Calculated properties

We ran r²SCAN+rVV10 with HSE06 band edges on fluorine incorporated on the tellurium sublattice in ZnTe (zinc telluride) (at the chemical potential limit most favorable to the defect) and found that its defect formation energy at the valence band maximum (q = +1) is 0.81 eV, its defect formation energy at the valence band maximum (q = 0) is 2.55 eV and its defect formation energy at the valence band maximum (q = -1) is 3.31 eV.
When a (102)-oriented surface of zinc manganese selenide Zn3MnSe4 (I-42m) (terminated by Zn3MnSe4 over Zn3MnSe4, from the bulk band edges) is calculated with DFT-HSE06, the ionization potential (IP) is 6.26 eV.
We ran DFT-r2SCAN on the (001) surface of Ba2Si3O8 (P21) (ending in O over Ba, from the bulk band edges) and found that its ionization potential (IP) is 5.58 eV.
When a (010)-oriented surface of strontium holmium ruthenium oxide Sr2HoRuO6 (P21/c) (terminated by O over O and Sr, from the bulk band edges) is calculated with DFT-HSE06 (remark: 4f levels left out), the electron affinity (EA) is 4.22 eV.
When a hydrogen interstitial in skutterudite iridium triphosphide (at the chemical potential limit most favorable to the defect) is calculated with r²SCAN with HSE06 band edges, the defect formation energy at the valence band maximum (q = +1) is 2.29 eV, the defect formation energy at the valence band maximum (q = 0) is 1.55 eV and the defect formation energy at the valence band maximum (q = -1) is 1.56 eV.
We ran r²SCAN+rVV10 with HSE06 band edges on a sulfur vacancy defect in cesium terbium dysprosium sulfide Cs3Tb2DyS6 (C2/m) (Wyckoff position 4i (0.23, 0, 0.68), at the chemical potential limit that most favours the defect) (remark: further charges may be stable) and found that its ΔHf (EF = E_VBM + Eg/2) is -0.44 eV.
We ran DFT-r2SCAN on the (11-20) surface of DyPdIn (P-62m) (ending in In over 2 Dy) and found that its work function is 3.41 eV.
We ran DFT-HSE06 on a strontium vacancy defect in SrY2O4 (strontium yttrium oxide) (Cmcm) (remark: further charges may be stable) and found that its charge-state transition level (+2/+1) referenced to the VBM is 0.01 eV, its charge-state transition level (+2/+1) under the CBM is 4.68 eV, its charge-state transition level (+1/0) referenced to the VBM is 1.09 eV, its charge-state transition level (+1/0) under the CBM is 3.61 eV, its charge-state transition level (0/−2) referenced to the VBM is 1.26 eV and its charge-state transition level (0/−2) under the CBM is 3.44 eV.
We ran r²SCAN with HSE06 band edges on an oxygen vacancy defect in silver scandium indium oxide Ag2ScInO4 (P-3m1) (Wyckoff position 2d (1/3, 2/3, 0.08)) (remark: further charges may be stable) and found that its E_ZPL (electron capture, initial charge +2) is 1.24 eV, its relaxation energy E_rel (electron capture, initial charge +2) is 0.41 eV, its mean phonon energy Eph for capture of an electron by the +2 charge state is 44 meV, its lower bound on the electron–phonon coupling strength (Huang–Rhys S) for electron capture at defect charge +2 is 9.3, its classical energy barrier to non-radiative electron capture by the defect in charge state +2 is 0.43 eV and its peak photon energy emitted if electron capture by the +2 charge state is radiative is 0.84 eV.
When antisite calcium on the silver sublattice in calcium actinium silver telluride CaAcAgTe3 (P21/m) (at the chemical potential limit most favorable to the defect) is calculated with r²SCAN+rVV10 with HSE06 band edges, the defect formation energy at the valence band maximum (q = +1) is 0.91 eV, the defect formation energy at the valence band maximum (q = 0) is 2.35 eV and the defect formation energy at the valence band maximum (q = -1) is 4.08 eV.
When a (011)-oriented surface of yttrium molybdenum oxide Y2Mo4O15 (P21/c) (terminated by O over 2 O) is calculated with DFT-r2SCAN, the filled surface-state position with respect to the VB maximum is 0.43 eV, the unoccupied surface-state position below the conduction band edge is 0.12 eV and the directionally averaged tensile surface stress is 0.0 N/m.
When a (40-1)-oriented surface of silver hafnium telluride Ag2HfTe3 (C2/m) (terminated by Te over half a plane of Ag and Te) is calculated with r²SCAN+rVV10, the directionally averaged tensile surface stress is 0.3 N/m.
When antimony incorporated on the tellurium sublattice in aluminum telluride Al2Te5 (C2/m) (at (0, 0, 0), Wyckoff 2a) is calculated with r²SCAN+rVV10 with HSE06 band edges, the photoluminescence linewidth at 300 K for recombination of a valence-band hole with the defect in charge state -1 is 0.26 eV.
We ran r²SCAN+rVV10 on a (001)-oriented surface of CuGaGeTe4 (I-4) (terminated by 2 Te over CuGe) and found that its work function is 4.78 eV.
We ran DFT-HSE06 on a (101)-oriented surface of PtS (platinum(II) sulfide) (P42/mmc) (terminated by S over 2 Pt, from the bulk band edges) and found that its ionization potential (IP) is 6.29 eV.
We ran r²SCAN with HSE06 band edges on a titanium vacancy defect in SrTiO3 (STO) (P4mm) (remark: further charges may be stable; By its imaginary polar vibration the perfect crystal would distort at 0 K, and these numbers are for the undistorted form) and found that its charge-state transition level (+2/+1) referenced to the VBM is 0.83 eV, its charge-state transition level (+2/+1) under the CBM is 2.53 eV, its charge-state transition level (+1/−4) referenced to the VBM is 1.01 eV and its charge-state transition level (+1/−4) under the CBM is 2.35 eV.
We ran PBE0 on a defect pair of silver incorporated on the zinc sublattice and sulfur incorporated on the oxygen sublattice in ZnO (zinc oxide) (remark: Ag_Zn–S_O(+5) can rearrange into a lower defect; Ag_Zn–S_O(+5) has rearranged away from the named sites; the host may rearrange around Ag_Zn–S_O(+5); Ag_Zn–S_O(+5) may not be converged) and found that its charge-state transition level (+5/+3) referenced to the VBM is 1.09 eV.
We ran DD-RSH-CAM on a sulfur vacancy defect in Cu3P4S3Br3 (Pnma) (Wyckoff position 4c at (0.44, 0.25, 0.38)) and found that its charge-state transition level (0/−1) referenced to the VBM is 2.80 eV, its charge-state transition level (0/−1) under the CBM is 0.87 eV, its charge-state transition level (−1/−2) referenced to the VBM is 3.43 eV and its charge-state transition level (−1/−2) under the CBM is 0.24 eV.
When a (001)-oriented surface of TaH (tantalum monohydride) (Cccm) (terminated by Ta over H) is calculated with DFT-r2SCAN, the work function is 4.80 eV.
When a (001)-oriented surface of Tb16B4Br23 (C2/m) (terminated by Br (out of 3 Br) over 2 Br (out of 3 Br) and 2 Tb) is calculated with r²SCAN+rVV10, the E_surf is 0.23 J m-2.
We ran r²SCAN+rVV10 on a self-trapped hole in BiSb3Te6 (R-3m) (remark: no self-trapped carrier was found) and found that its trapping energy E_trap is 0.00 eV.
We ran r²SCAN with HSE06 band edges on a native hafnium interstitial in BaHfF6 (barium hexafluorohafnate) (Cmme) (remark: further charges may be stable) and found that its charge-state transition level (+4/+3) referenced to the VBM is 5.62 eV, its charge-state transition level (+4/+3) under the CBM is 3.91 eV, its charge-state transition level (+3/+2) referenced to the VBM is 6.60 eV, its charge-state transition level (+3/+2) under the CBM is 2.93 eV, its charge-state transition level (+2/+1) referenced to the VBM is 7.13 eV and its charge-state transition level (+2/+1) under the CBM is 2.40 eV.
When fluorine incorporated on the oxygen sublattice in ordered CaZr0.5Ti0.5SiO5 (P-1) (site multiplicity 2, Wyckoff letter i, coordinates 0.39, 0.24, 0.57) is calculated with r²SCAN with HSE06 band edges (remark: further charges may be stable), the no-phonon line energy for hole trapping by the defect in charge state 0 is 3.80 eV, the E_rel (h⁺ capture at q = 0) is 1.07 eV, the mean phonon energy ħω for hole capture at q = 0 is 85 meV, the lower-bound estimate of the Huang–Rhys parameter S for hole trapping in charge state 0 is 12.6, the classical barrier height Eb for nonradiative h⁺ capture at q = 0 is 1.74 eV and the PL band maximum ħω_max for radiative capture of a VBM hole in charge state 0 is 2.73 eV.
When a (011)-oriented surface of cesium potassium molybdenum oxide CsKMo3O10 (P-1) (terminated by O over O and CsO, from the bulk band edges) is calculated with DFT-HSE06, the ionization potential (IP) is 8.01 eV.
We ran DFT-r2SCAN on a (001)-oriented surface of scandium sulfide Sc6S5 (C2/m) (terminated by 2 S over 3 Sc) and found that its work function is 4.98 eV.
We ran r²SCAN+U on FeB4O7 (P21/m) and found that its closest B–O contact distance is 1.43 angstrom and its closest Fe–O contact distance is 2.07 angstrom.
We ran RPA+ on HSE06's orbitals on aluminum-vacancy-assisted migration of aluminum-site scandium in θ-aluminum oxide (3- charge state) (remark: this method missed its lab check) and found that its energy barrier to migration along [0 1 0] is 2.56 eV.
We ran DFT-r2SCAN on a neutral copper vacancy defect in CuInGeS4 (I-4) (Cu-rich) and found that its defect formation energy is 1.22 eV.
We ran DFT-HSE06 on antisite tungsten on the zinc sublattice in ZnWO3F2 (Cmcm) (remark: further charges may be stable) and found that its charge-state transition level (+4/+3) referenced to the VBM is 2.70 eV, its charge-state transition level (+4/+3) under the CBM is 2.34 eV, its charge-state transition level (+3/+2) referenced to the VBM is 3.45 eV, its charge-state transition level (+3/+2) under the CBM is 1.59 eV, its charge-state transition level (+2/+1) referenced to the VBM is 3.68 eV and its charge-state transition level (+2/+1) under the CBM is 1.36 eV.
We ran r²SCAN with HSE06 band edges on antisite magnesium on the silicon sublattice in Mg2SiO4 (magnesium orthosilicate) (Cmc21) (at the chemical potential limit most favorable to the defect) (remark: further charges may be stable) and found that its ΔHf (EF = E_VBM + Eg/2) is -1.30 eV.
When a (1-10)-oriented surface of C7H12Li2O11S (P-1) (terminated by O over H) is calculated with r²SCAN+rVV10, the E_surf is 0.26 J m-2.
When a (-111)-oriented surface of copper phosphide CuP15 (P-1) (terminated by P over P, CuP, P, P and 6 P, from the bulk band edges) is calculated with DFT-HSE06, the ionization potential (IP) is 5.53 eV.